Calculated properties

| Crystal | Symmetry | Case | Functional | Substitution energy [eV] |
|---|---|---|---|---|
| trigonal Ga$_4$Se$_3$Te | P3m1, No. 156 | zinc-for-gallium substitution (site 2 of 4), sublattice concentration 1/16 | SevenNet-0+D3(BJ) (machine-learned potential) | 0.6 |